Computed values

Task: estimate the MS1 result for Mn8Nb2TiZr (P3m1) (remark: doubtful: it includes the strain energy of another functional's geometry).
Answer: mixing energy relative to ZrNbMn4 and TiNbMn4 in the P-3m1 structure 4.030 meV per atom